Simulation summary

transition state for conversion of TiFI3 and HI into TiI4 and HF by homogeneous vapor-phase protonolysis, singlet path / ωB97X-D3(BJ) / length of the developing hydrogen–fluorine bond: 1.25 Å / Mayer bond order of the incipient H···F bond: 0.32